Simulation summary

With LDA, we obtain for Co₄NiSi₁₀ [R3̄m, no. 166] ((101̄0) biaxial strain, ε_∥ = +2.4%, ε_⊥ = 0) a computed band gap of 0.0 eV.

With LDA, we obtain for Cl₄MoSn [P2/m, no. 10] a computed band gap of 0.0 eV.

With PBEsol, we obtain for N₅Nb₃Zr₂ [I4/mmm, no. 139] a computed band gap of 0.0 eV.

Calculations on AlBN₂ [R3m, no. 160] (under biaxial strain of +1% in the (0001) plane) with PBEsol yield a computed band gap of 3.1 eV.

With LDA, we obtain for CN₃TiW₃ [P3m1, no. 156] a computed band gap of 0.0 eV.

With LAK, we obtain for B₂Co₃Zr [P6/mmm, no. 191] a computed band gap of 0.0 eV.

Calculations on Fe₃GeMn₃Sn [P6̄m2, no. 187] with PBE yield a computed band gap of 0.0 eV.

With r2SCAN, we obtain for InN₂Sc [R3̄m, no. 166] ((0001) biaxial strain, ε_∥ = -2.4%, ε_⊥ = 0) a computed band gap of 2.2 eV.